First-principles data

crystal & case & functional & remark & ΔE$_{B}$(O 1s, initial state) with respect to the pristine-film O average [eV] & O 1s BE shift (initial state only, same atom, defective minus pristine) [eV] \\
\hline
amorphous InGaZnO4 (cooled at 270 K/ps) & O atom (bonded to 1 In, 1 Ga and 1 Zn; 3.56 Å from the defect) at an O vacancy (charge 0; the missing O was bonded to 2 In, 1 Ga and 1 Zn; nearest metals Ga at 1.5 Å, Zn at 2.2 Å, In at 2.3 Å, In at 2.8 Å and Ga at 3.3 Å) & DFT-r2SCAN & not checked against measurements; a learned potential made the glass; with the core hole its sign may differ & 0.09 & 0.08 \\